At the DFT (r2SCAN) level, Cd1 O6 Pb1 Te1 [P312] shows a formation energy per atom of -1.10 eV atom⁻¹.
According to TM, Hf6 N2 O1 [P-31m] has a formation energy per atom of -1.51 eV atom⁻¹.
At the OFR2 level, Au2 O1 S3 Y2 [Pm] (remark: doubtful: it includes the strain energy of another functional's geometry) shows a formation energy per atom of -1.56 eV atom⁻¹.
At the DFT (LDA) level, AuGaSn [F-43m] shows a formation energy per atom of -0.18 eV atom⁻¹.
At the MACE-MPA-0 (machine-learned potential) level, Ag1 N2 Pd1 [R-3m] shows a formation energy per atom of 1.00 eV atom⁻¹.
According to hybrid DFT (HSE06), N1 Zn1 Zr2 [R3m] (remark: doubtful: it includes the strain energy of another functional's geometry) has a formation energy per atom of -1.01 eV atom⁻¹.
At the DFT-PBEsol level, Cl2 F1 Rb1 [P4/mmm] shows a formation energy per atom of -1.44 eV atom⁻¹.
According to DFT (LDA), Mg4 S4 Se1 Te1 Zn2 [Cm] has a formation energy per atom of -1.11 eV atom⁻¹.